Computed values

We ran HSE06 ΔSCF on r2SCAN+rVV10 geometries on a C atom (in a molecule with no bond to the surface; bonded to 3 H and C) of intact adsorbed EtCOOH on non-crystalline SiO2 carrying 4.1 OH per nm² of surface (surface coverage 0.69 nm⁻²) (remark: not checked against measurements; one small patch, and a learned potential made the glass; the surface is metastable, as it has a lower form) and found that its core-level C 1s binding-energy shift (relative to C bonded to 3 H and C in gaseous EtCOOH) is -0.97 eV.